Computed values

Task: estimate the r²SCAN result for Sn$_{2}$GeSi$_{5}$ (P3m1, trigonal).
Answer: a-axis lattice constant 4.009 Å, unit-cell parameter c 13.50 Å, volumetric mass density 3.980 g/cm³ and average nearest-neighbour interatomic distance 2.449 Å